With r2SCAN+U, we obtain for Sr2NiRhO6 (I4/m, No. 87) a n(Ni 3d) per atom summed over filled states of 8.1, a centre of gravity of the occupied Ni 3d states with respect to the top of the valence band of -2.90 eV, a n(Rh 4d) per atom summed over filled states of 6.5, a centre of gravity of the occupied Rh 4d states with respect to the top of the valence band of -4.83 eV, a n(O 2p) per atom summed over filled states of 5.0 and a centre of gravity of the occupied O 2p states with respect to the top of the valence band of -2.30 eV.